{"formula": "orthorhombic SrTb2O4", "sg": "Pnma", "xc": "DFT-r2SCAN", "hole Frohlich coupling": 5.26, "hole polaron binding [meV]": 345}